amorphous InGaZnO4, Ga atom (bonded to 4 O; 2.29 Å from the defect) at an O vacancy (charge +2; the missing O was bonded to 2 Ga and 1 Zn; nearest metals Ga at 2.3 Å, Zn at 2.4 Å, Ga at 2.4 Å, Ga at 3.1 Å and In at 3.5 Å) by HSE06 on r2SCAN geometries (remark: such values missed their lab check; a learned potential made the glass; the sign means little, as η is near 1) → ⁷¹Ga quadrupole coupling C_Q (eQV_zz/h) -22.2 MHz
Si(110) with adsorbed H covering the rest of the surface, band of the Si-H stretch of SiH bonded to three Si (one mode per cell) at the reacting site after the step GeH3* → GeH* + H2(g) (at two bonded surface atoms (Si-GeH3 and Si-H)), A_cell = 1.3 nm² by r2SCAN+rVV10 (remark: the product may have lower forms) → bond length averaged over the stretching bonds 1.487 Å, bond-parallel Cartesian force constant k_∥ between the two bonded atoms 16.3 eV/Å²
the gas-phase dissociative electron attachment e⁻ + InMe2Cl → InMeCl + CH3⁻ by ωB97M-V//ωB97X-D3(BJ) (remark: not checked against measurements) → thermochemical onset at 0 K 2.65 eV
the gas-phase dissociative ionization e⁻ + AlMe2(OiPr) → AlMe2 + OiPr⁺ (rearranged) + 2 e⁻ by r2SCAN-D4//ωB97X-D3(BJ) (remark: not checked against measurements) → thermochemical onset at 0 K 10.49 eV
gas-phase ion-pair process e + CHF2CHF2 → CHF2⁺ + CHF2⁻ + e, parent molecule: 1,1,2,2-tetrafluoroethane by r2SCAN-D4//ωB97X-D3(BJ) (remark: not checked against measurements) → thermochemical onset at 0 K 11.99 eV
RhSi thermal ALD (Rh(acac)3/purge/SiH4/purge) on Si-terminated MnP-type RhSi(011) in the b < a < c setting, doses: 10 Pa for 2 s then 100 Pa for 10 s, with 5 s purges, acac: acetylacetonate by a mean-field microkinetic model on r2SCAN+rVV10//rev-vdW-DF2 (worse than guessing on published processes) (remark: this model missed its lab check; growth from the precursor alone may be false; the model has no sink for the precursor's carbon, so any that stays limits growth; no growth of RhSi, with solid SiO2 favoured; that may be false, as this functional puts deposition too far uphill; not yet steady) → net Rh GPC at 300 °C 0.00 atoms/nm², net Si GPC at 300 °C 0.00 atoms/nm²
intermediate of the gas-phase ligand exchange Ni(tmeda)Cl2 + AlH3 → NiH(tmeda)Cl + AlH2Cl, triplet, with both the old and the new bonds; tmeda: tetramethylethylenediamine by ωB97X-D3(BJ) → separation of the aluminum and chlorine atoms between which the reaction forms a bond 2.21 Å, MBO(Al–Cl) for the bond formed during the reaction 0.80
TiAl (P4/mmm, No. 123), freestanding 0.7 nm (110) film, 5 atomic monolayers, Al termination top and bottom, 4-atom cell indexing by r2SCAN (remark: this method missed its lab check on elements' work functions; magnetic here, unlike the bulk, perhaps spuriously) → work function 4.11 eV
nitrided SiO2 on 4H-SiC(11-20), Si atom (bonded to 1 O at 1.60 Å, 1 N at 1.76 Å and 2 C at 1.84 to 1.88 Å; 1.8 Å from the defect's centre; 0.8 Å into the 4H-SiC from the interface) at a C dangling bond (backed by three Si) (charge 0; spin moment 1 μB; 0.8 Å into the 4H-SiC from the interface) in a stack by HSE06 (remark: one small model of the interface) → ground-state intrinsic atomic orbital (IAO) charge on the silicon atom 1.39 e
Zn in place of one Cu atom 1.2 Å below the Cu(110) surface by rev-vdW-DF2 (remark: this method missed its lab check on pure metals) → substitutional formation energy E_form (Zn supplied by solid zinc, Cu removed to solid copper) -0.30 eV, segregation energy relative to the equivalent site 3.7 Å below the surface (negative if this site is favored) -0.09 eV
Hf0.5Zr0.5O2 in the monoclinic P21/c structure, cation sublattice 6.25% occupied by W and 3.12% vacant to compensate the dopant charge, fully relaxed Zr15Hf14W2O64 supercell, one special quasi-random structure by r2SCAN (remark: not checked against measurements) → shortest pseudocubic lattice parameter 5.129 Å, intermediate pseudocubic lattice parameter 5.178 Å, long-axis lattice parameter of the pseudocubic cell 5.314 Å
4-cation-layer unsupported (101) slab of anatase TiO2 (space group I41/amd), 2×1 periodicity, peroxide formed by adding 2 O to each face per 39 Å² cell by LDA on r2SCAN+rVV10 geometries (remark: not checked against measurements) → surface energy σ (mean of both faces, relative to the crystal and free O2 at 0 K) 0.89 J/m², chemisorption energy per O from O2 as a peroxo species on the bare film (negative when favoured) 0.134 eV, unsigned vacuum potential jump ΔV_vac between opposite faces 0.01 eV